Calculated properties

According to r²SCAN+rVV10 with HSE06 band edges, Im-3m Mo(110) deposited on I41/amd ZrSiO4(100), lattice match 4 (remark: this method failed a lab check: a barrier's change between two metals on one substrate) has an E_c − E_F at the interface of 1.82 eV and an E_F − E_v at the interface of 4.67 eV.
At the r²SCAN with HSE06 band edges level, Na on BAs(110) (remark: this method failed a lab check: a barrier's change between two contacts on one III–V crystal; this method failed a lab check: a barrier's change between two nitrides or other such compounds on Si or Ge) shows an E_c − E_F at the interface of 1.29 eV and an E_F − E_v at the interface of 0.475 eV.
At the r²SCAN+rVV10 with HSE06 band edges level, Fm-3m Ag(110) on Cc Cu2GeSe3(010) (remark: this method failed a lab check: a barrier's change between two metals on one substrate) shows an E_c − E_F at the interface of 0.0335 eV and an E_F − E_v at the interface of 0.450 eV.
At the r²SCAN+rVV10 with HSE06 band edges level, monolayer SnS on MoSi2(110) (remark: this method failed a lab check: a barrier's change between two contacts, against spectra) shows an E_c − E_F at the interface of 0.675 eV and an E_F − E_v at the interface of 1.46 eV.
At the r²SCAN+rVV10 with HSE06 band edges level, Fm-3m ErAs(100) on Fm-3m CaSe(100), fit 2 (remark: this method failed a lab check: a barrier's change between two metals on one substrate; 4f levels left out) shows an E_c − E_F at the interface of 1.48 eV and an E_F − E_v at the interface of 1.36 eV.
According to r²SCAN+rVV10 with HSE06 band edges, Pnma Ru4Si3(010) on P21/m TiS3(001) (remark: this method failed a lab check: a barrier's change between two metals on one substrate) has an E_c − E_F at the interface of 0.108 eV and an E_F − E_v at the interface of 0.978 eV.
According to r²SCAN with HSE06 band edges, the WC/InAlAs2(110) contact (remark: this method failed a lab check: a barrier's change between two contacts on one III–V crystal; this method failed a lab check: a barrier's change between two nitrides or other such compounds on Si or Ge) has an E_c − E_F at the interface of 0.328 eV and an E_F − E_v at the interface of 1.03 eV.
At the r²SCAN with HSE06 band edges level, the HfSi/InAs(110) contact (remark: this method failed a lab check: a barrier's change between two contacts on one III–V crystal; this method failed a lab check: a barrier's change between two nitrides or other such compounds on Si or Ge) shows an E_c − E_F at the interface of -0.436 eV and an E_F − E_v at the interface of 0.686 eV.
At the r²SCAN+rVV10 with HSE06 band edges level, the Ag(001)–Y2O3(110) interface shows an E_c − E_F at the interface of 2.69 eV.
According to r²SCAN+rVV10 with HSE06 band edges, CuZn(110) on BeAl2O4(100) (olivine structure) has an E_c − E_F at the interface of 4.39 eV.
According to r²SCAN+rVV10 with HSE06 band edges, TiTe2/single-layer TiS3 (remark: this method failed a lab check: a barrier's change between two contacts, against spectra) has an E_c − E_F at the interface of 0.415 eV and an E_F − E_v at the interface of 0.700 eV.
At the r²SCAN+rVV10 with HSE06 band edges level, Pm-3m RuAl(110) deposited on Fm-3m Rb2O(110), lattice match 4 (remark: this method failed a lab check: a barrier's change between two metals on one substrate) shows an E_c − E_F at the interface of 0.401 eV and an E_F − E_v at the interface of 2.35 eV.
According to r²SCAN with HSE06 band edges, Sr on ZnSe(110) (remark: this method failed a lab check: a barrier's change between two contacts on one III–V crystal; this method failed a lab check: a barrier's change between two nitrides or other such compounds on Si or Ge) has an E_c − E_F at the interface of 0.670 eV and an E_F − E_v at the interface of 1.62 eV.
At the r²SCAN+rVV10 with HSE06 band edges level, the Pd(111)–baddeleyite-type HfO2(111) interface shows an E_c − E_F at the interface of 2.47 eV.
At the r²SCAN with hybrid band edges level, amorphous Zr0.6Si0.4O1.71N0.19 on GaN (remark: a learned potential made the glass; this method failed a lab check: barrier for electrons) shows a ΔE_c (Zr0.6Si0.4O1.71N0.19 relative to GaN) of 1.89 eV.
At the r²SCAN+rVV10 with HSE06 band edges level, P-3m1 SiTe2(10-10) on P63mc AlN(10-10) (remark: this method failed a lab check: a barrier's change between two metals on one substrate) shows an E_c − E_F at the interface of 3.07 eV and an E_F − E_v at the interface of 2.58 eV.